Q: What does r²SCAN with HSE06's shift give for amorphous Se60Ge23Ga17 (remark: a learned potential made the glass; this method failed a lab check: Tauc gap, between like materials)?
A: The theoretical Tauc gap is 1.57 eV.

Q: What does r²SCAN+rVV10 give for amorphous Al0.51Si0.49O1.16N0.39 (remark: a learned potential made the glass)?
A: The density is 2.849 g/cm³, the Young's modulus is 142 GPa, the mean coordination of the cations is 4.20, the mean bond length is 1.751 Å and the formation energy is -2.55 eV/atom.

Q: What does r²SCAN with HSE06's shift give for amorphous Al2O3–SiO2–Nb2O5 (39.7 mol% Al2O3, 41.3 mol% SiO2, 19 mol% Nb2O5) (remark: a learned potential made the glass)?
A: The theoretical Tauc gap is 4.75 eV and the refractive index at 633 nm is 1.759.

Q: What does r²SCAN with HSE06's shift give for amorphous Ta75Ge19Bi6 oxide (remark: a learned potential made the glass)?
A: The theoretical Tauc gap is 4.66 eV and the refractive index at 633 nm is 2.013.

Task: estimate the r²SCAN+rVV10 result for amorphous Hf55Al40Nb5 oxide (remark: a learned potential made the glass).
Answer: density 7.034 g/cm³, Young's modulus 138 GPa, mean coordination of the cations 5.63, mean bond length 2.004 Å and formation energy -3.48 eV/atom

Task: estimate the DFT-r2SCAN result for Fe42B33Co25 glass (remark: a learned potential made the glass).
Answer: density 7.393 g/cm³, mean coordination 11.9, mean bond length 2.374 Å and formation energy -0.0268 eV/atom

Q: What does r²SCAN+rVV10 give for amorphous Zr77Al23 oxynitride with 28% N (remark: a learned potential made the glass)?
A: The density is 5.075 g/cm³, the Young's modulus is 143 GPa, the mean coordination of the cations is 5.73, the mean bond length is 2.093 Å and the formation energy is -2.95 eV/atom.

Task: estimate the r²SCAN with HSE06's shift result for amorphous SnO2-ZnO-In2O3 (molar ratio 60.1:36.3:3.6) (remark: a learned potential made the glass).
Answer: refractive index at 633 nm 2.075

Q: What does r²SCAN+rVV10 give for amorphous In51Si26Sn23 oxide (remark: a learned potential made the glass)?
A: The density is 5.634 g/cm³, the Young's modulus is 100 GPa, the mean coordination of the cations is 5.25, the mean bond length is 2.031 Å and the formation energy is -2.09 eV/atom.

Task: estimate the r²SCAN+rVV10 result for amorphous N53Si42O5 (ρ = 2.909 g/cm³) (remark: a learned potential made the glass).
Answer: Young's modulus 240 GPa, mean bond length 1.792 Å, formation energy -1.18 eV/atom and pressure -6.9 GPa

Task: estimate the r²SCAN with HSE06's shift result for amorphous Hf0.93Al0.07O1.82N0.1 (remark: a learned potential made the glass).
Answer: theoretical Tauc gap 4.78 eV and refractive index at 633 nm 2.118

Task: estimate the r²SCAN+rVV10 result for amorphous Te78Ge14Se8 (remark: a learned potential made the glass).
Answer: density 5.389 g/cm³, Young's modulus 18.4 GPa, mean coordination 2.41, mean bond length 2.706 Å and formation energy 0.0634 eV/atom